Computed values

amorphous HfO2 with 6.7 OH groups/nm², C atom (bonded to 2 H, O and C) of intact adsorbed BuOH, adsorbed at a surface density of 0.84 × 10¹⁴ per cm²; r2SCAN ΔSCF on r2SCAN+rVV10 geometries (remark: its lab check passed, but had no case like this; one small patch, and a learned potential made the glass); carbon 1s ionisation energy referred to the adsorbate-free surface's vacuum level after calibration against a single measured line 291.36 eV
polar Pca2₁ phase of ZrO2 with 6.25 cat.% Ga and compensating vacancies on 1.56% of O sites, single-domain (111) epitaxial film at +2% in-plane biaxial strain, single Zr30Ga2O63 SQS, 1 ∥ long axis, 3 ∥ polarization defined relative to the fluorite phase; r2SCAN+rVV10 (remark: not checked against measurements); elastic modulus C44 67 GPa; elastic modulus C55 28 GPa; elastic modulus C66 80 GPa